Simulation summary

## bare Cu(111) slab, reaction [C2H4S2]H* + Ru(EtCp)2 → [C2H4S2]Ru(EtCp)* + EtCpH (Ru(EtCp)2 = bis(ethylcyclopentadienyl)ruthenium) at a full inhibitor layer of 1,2-ethanedithiol (bound by ethanedithiol → C2H5S2* + ½ H2; 6.1 per nm²), supercell area of 1.48 nm²
r2SCAN+rVV10 results
partial charge of the reacting S atom at the transition state from Bader analysis: -0.26 e
partial charge of the reacting H atom at the transition state from Bader analysis: 0.17 e
partial charge of the reacting Ru atom at the transition state from Bader analysis: 0.66 e
partial charge of the reacting C atom at the transition state from Bader analysis: -0.13 e